DFT results

With HSE06-D3(BJ)//r²SCAN+rVV10, we obtain for the reaction Mo(CO)2(NO)* + H2 → Mo(CO)(NO)(H2)* + CO on amorphous SiO2 with 4.1 OH per nm², carrying the product of O-H* + Mo(MeCp)(CO)2(NO) → O-Mo(CO)2(NO)* + MeCpH (1.45 nm² cell) (remark: not checked against measurements; one patch of a glass that a learned potential made; the saddle may be that of another motion; the slab has a lower form) an activation barrier from the adsorbed state of 1.52 eV and an apparent barrier (transition state vs. separated reactants) of 1.21 eV.